1. a-InGaZnO$_4$ (cooling rate 270 K/ps), In atom (neighbours O at 2.11, 2.15, 2.18, 2.34 and 2.39 Å; H at 1.91 Å; nearest metal Ga at 2.99 Å; 1.91 Å from the defect) at an O vacancy holding one H (charge 0; as H on metal; the missing O was bonded to 2 In and 2 Zn; nearest metals Zn at 1.9 Å, In at 2.0 Å, In at 2.5 Å, Zn at 2.8 Å and In at 3.5 Å): HSE06 on r2SCAN geometries (remark: a learned potential made the glass; this form is never the stable one in HSE06) net s spin on the atom (in its PAW sphere) -0.001 electrons, net p spin on the atom (in its PAW sphere) 0.000 electrons, net d spin on the atom (in its PAW sphere) 0.001 electrons